Simulation summary

We ran DFT-HSE06 on Y2CoSi2 (C2/m) (remark: doubtful: it includes the strain energy of another functional's geometry) and found that its ΔHf is -0.79 eV/atom.

When CoPtNi2Al4 (P4mm) is calculated with DFT-HSE06 (remark: doubtful: it includes the strain energy of another functional's geometry), the ΔHf is -0.78 eV/atom.

When a free-standing 2D crystal of HgB2C8N8 (P-3m1) (1 layer) is calculated with DFT (LDA), the ΔHf is 0.45 eV/atom.

We ran PET-MAD-S 1.6 (machine-learned potential) on RhCu5 (Cmmm) and found that its ΔHf is 0.01 eV/atom.

We ran DFT (LDA) on MoCrAs3P (Cm) (remark: doubtful: it includes the strain energy of another functional's geometry) and found that its ΔHf is -0.31 eV/atom.

We ran WC on KScTe4 (P4/nbm) (remark: doubtful: it includes the strain energy of another functional's geometry) and found that its ΔHf is -0.82 eV/atom.

When Cs2SeO3 (P-3m1) is calculated with r2SCAN+D3(BJ) (remark: doubtful: it includes the strain energy of another functional's geometry), the ΔHf is -1.65 eV/atom.

We ran MACE-MPA-0 (machine-learned potential) on Fe3Co2Ni5 (P2/m) and found that its ΔHf is -0.04 eV/atom.